Simulation summary

Calculations on Ni₆HfGe₆ [P6/mmm] with r²SCAN yield a volume of 13.2 Å³/atom.
Calculations on Co2Sn3 [P-4c2] (-2% biaxial strain in the (001) plane) with MACE-MPA-0 (machine-learned potential) yield an energy relative to the unstrained cell of 8.367 meV/atom and a mean in-plane stress, positive in tension of -3.756 GPa.
Calculations on ZnHgPb₃S₅ [R3m] with LDA yield an electron effective mass of 0.64 m_e.
Calculations on PtCoTi₄ [P4/mmm] with SOGGA yield a formation energy of -0.49 eV/atom.
With r²SCAN, we obtain for InRu₂Nb [Fm3̄m] a density of states within about 0.2 eV of the Fermi level of 0.092 states/eV per atom, a shear modulus (Hill average) of 109.9 GPa, a Young's modulus (Hill average) of 284.4 GPa, an elastic constant C11 of 367.4 GPa, an elastic constant C12 of 161.3 GPa and an elastic constant C44 of 114.7 GPa.
With r²SCAN, we obtain for BAl₃N₂As₂ [Cmm2] a density of states within about 0.2 eV of the Fermi level of 0.206 states/eV per atom.
Calculations on bcc silver (under 2 GPa) with rVV10 yield a density of states within about 0.2 eV of the Fermi level of 0.286 states/eV per atom and a mean Fermi velocity of 13.77 10⁵ m/s.
With PBEsol, we obtain for GaZn₃Ir₂Fe₄Ru₂Ti₄ [Fmm2] (under 2 GPa) a density of states within about 0.4 eV of the Fermi level of 0.907 states/eV per atom, a spin polarisation near the Fermi level of -56.53 % and a largest spin moment on one atom of 1.369 μB.
With r2SCAN+D3(BJ), we obtain for Al₆Te₂Se₃S [P3m1] an electron effective mass of 0.44 m_e.
Calculations on MoTi₃N₄ [R3̄m] (+3% (0001) biaxial strain) with r²SCAN yield a density of states within about 0.2 eV of the Fermi level of 0.492 states/eV per atom, an energy relative to the unstrained cell of 25.09 meV/atom and a mean in-plane stress, positive in tension of 13.97 GPa.
Calculations on Ga₅PtZr₃ [P6̄2m] with MACE-MPA-0 (machine-learned potential) yield a lowest optical phonon at the zone centre (negative if imaginary) of 76.95 cm⁻¹.
Calculations on PtVMn₄C₂ [Immm] with PBEsol yield a density of states within about 0.2 eV of the Fermi level of 1.002 states/eV per atom.
Calculations on Ni₂IrWGe₂ [P4mm] with PBEsol yield a volume of 13.2 Å³/atom.
With PBEsol, we obtain for Ti₂V₂O₇ [Fd3̄m] a volume of 9.8 Å³/atom.
With PET-OMat-S (machine-learned potential), we obtain for TaNb3N4 [C2/c] a shear modulus (Hill average) of 176.4 GPa, a Young's modulus (Hill average) of 449.2 GPa, a highest zone-centre vibration of the computed cell of 643.5 cm⁻¹, an energy relative to the Pmm2 order of -1.793 meV/atom, a Poisson's ratio (Hill average) of 0.273 and a longitudinal speed of sound in a polycrystal of 7.582 km/s.
With PET-MAD-S 1.6 (machine-learned potential), we obtain for ordered Sn₃.₅Si₀.₅C₃ [R3m] a formation energy of 0.96 eV/atom.
Calculations on NiCo₄RuTi₄ [P4/mmm] with PBEsol yield a formation energy of -0.39 eV/atom.
Calculations on V₂Sc₂O₇ [C2/m] (collinear AFM, moments changing sign from one (110) plane to the next) with SOGGA yield a volume of 12.4 Å³/atom.
With PET-OMat-S (machine-learned potential), we obtain for V₂Zr₂SiGe [I4mm] a volume of 16.7 Å³/atom.
With r2SCAN+rVV10, we obtain for Zn₄AtI₇ [Cm] (remark: doubtful) an electron effective mass of 0.39 m_e.
Calculations on cubic barium titanate [Pm3̄m] ([001]–[110] shear strain: +4.5%) with PBEsol0 yield a computed smallest direct gap of 3.688 eV. In the lab, unstrained BaTiO3 (Pm-3m) shows a band gap of 3.41 eV (thermal gap from high-temperature equilibrium conductivity (above 600 C), conductivity minimum vs PO2).
With LDA, we obtain for InFe₂Zr [P4/mmm] an elastic constant C12 of 123.9 GPa, an elastic constant C13 of 143.4 GPa, an elastic constant C33 of 238.9 GPa, an elastic constant C44 of 90.94 GPa, a largest spin moment on one atom of 0.545 μB and a magnetocrystalline anisotropy (positive for an easy axis) of -0.018 meV/atom.
With PBEsol, we obtain for SrLi2SiTe4 [I222] a formation energy of -0.84 eV/atom.
With r²SCAN, we obtain for HfCdAg₂SSe₃ [Amm2] an electron effective mass of 0.68 m_e.